MgS4Se4Zn7 [#156] was studied in PBEsol, where its isotropic shear modulus μ (Hill approximation) equals 27.42 GPa, its Hill-averaged Young's modulus equals 72.52 GPa, its c11 equals 107.8 GPa and its c12 equals 51.83 GPa.
Within MACE-MPA-0 (machine-learned potential), Cd3MgS2Se2 [#160] is found to have a compression modulus of 46 GPa.
Cu3P2Y [#164] was studied in LDA, where its calculated bandgap equals 0.00 eV.
AlBMn [#10] was studied in PBEsol, where its lattice parameter a equals 2.794 Å, its b lattice parameter equals 2.784 Å, its unit cell dimension c equals 8.447 Å, its mass density equals 4.752 g/cm^3, its average nearest-neighbor distance equals 2.049 Å and its mean separation ⟨d⟩ between manganese and its 6 closest neighbors equals 2.103 Å.